We ran GLLB-SC on BaSrSn2Se4 (space group P2/m) and found that its mean electron effective mass is 0.27 electron masses.